Simulation summary

Formula & Space group & Case & Theory & Result \\
\hline
protactinium manganese silicide (PaMnSi$_{2}$) & Pnma, No. 62 & - & r2SCAN & calculated band gap E$_{g}$ 0.00 eV \\
copper gallium aluminum oxide (CuGa$_{2}$AlO$_{5}$) & P$\bar{6}$m2, No. 187 & - & HSE06 & calculated minimum direct energy gap 4.10 eV; D$_{calc}$ 5.59 g/cm³; ΔE vs. competing phases 40 meV per atom \\
potassium aluminium molybdate & P$\bar{3}$m1, No. 164 & - & HSE06 & heat of formation -2.28 eV per atom \\
scandium nickel arsenide (ScNiAs) & P6$_{3}$mc, No. 186 & NM calculation & r2SCAN & calculated band gap E$_{g}$ 0.00 eV \\
TlSr$_{2}$PoO$_{6}$ & P$\bar{1}$, No. 2 & - & r2SCAN & heat of formation -1.85 eV per atom \\
rubidium niobate & P6$_{3}$/mmc, No. 194 & - & r2SCAN & D$_{calc}$ 5.05 g/cm³; ΔE vs. competing phases 88 meV per atom; cohesion energy 5.78 eV per atom \\
rubidium hexafluorohafnate(IV) & P$\bar{3}$m1, No. 164 & - & HSE06 & calculated band gap E$_{g}$ 9.54 eV \\
thallium rhodium tin bromide (TlRhSnBr$_{6}$) & R3, No. 146 & - & PBEsol, harmonic & PBEsol frequency of the lowest zone-center optical mode (imaginary given as negative) 16 cm⁻¹; PBEsol maximum zone-center phonon frequency without the nonanalytic term 257 cm⁻¹; min ω$_{ph}$(q) over cell-doubling q (PBEsol, < 0 if imaginary) 10 cm⁻¹; PBEsol frequency of the most unstable phonon mode (negative, or 0 if no mode is unstable) 0 cm⁻¹; maximum phonon frequency (PBEsol) 260 cm⁻¹; average phonon frequency (PBEsol) 108 cm⁻¹ \\
caesium selenide & P4$_{2}$/mnm, No. 136 & - & PBE & magnetic moment per atom 0.00 μB per atom \\
molybdenum(V) oxide & C2/c, No. 15 & - & r2SCAN+U & site magnetic moment (max.) 0.64 μ_B; net magnetization 0.29 T; absolute DOS spin polarization at E$_{F}$ 100 %; energy gain of the FM state over the most stable alternative spin configuration 7 meV per magnetic atom \\
o-LuFeO$_{3}$ & - & gap: HSE06, wavelength: 589, thickness: 500 & an independent-particle absorption spectrum (r2SCAN+U, shifted to HSE06's gap) & constringence 18.8 \\
orthorhombic perovskite sodium trifluoromanganate & - & - & r2SCAN+U & magnetic moment per atom 0.00 μB per atom \\
CoSiTe3 & R-3 & - & r2SCAN+rVV10 & heat of formation -0.12 eV per atom \\
Cs2VTe3 & C2/m & - & r2SCAN+rVV10 & site magnetic moment (max.) 0.86 μ_B; net magnetization 0.00 T; energy gain of the FM state over the most stable alternative spin configuration -20 meV per magnetic atom \\
ScUO4 & P4/mmm & - & HSE06 & calculated band gap E$_{g}$ 2.03 eV \\
WBrCl$_{2}$ & Cmcm, No. 63 & - & r2SCAN+U+rVV10 & calculated band gap E$_{g}$ 3.68 eV \\